First-principles data

Compound	Space group	Theory	Calculated E_g (G0W0, no excitonic correction) [eV]
Li2CaGeO4	I-42m	G0W0@r2SCAN, before the exciton	7.33
ZrSnCl₆	R-3	G0W0@r2SCAN, before the exciton	4.10
phenakite-type Li₂BeF₄	-	G0W0@r2SCAN, before the exciton	13.28
LiSrF₃	Pm-3m	G0W0@r2SCAN, before the exciton	12.03
K₂Ti₂O₅	C2/m	G0W0@r2SCAN, before the exciton	5.90
Cs5NaSe3	Amm2	G0W0@r2SCAN, before the exciton	3.68
LiGaS₂	Pna2₁	G0W0@r2SCAN, before the exciton	4.91
Sc₂O₂(SO₄)	I-42m	G0W0@r2SCAN, before the exciton	6.76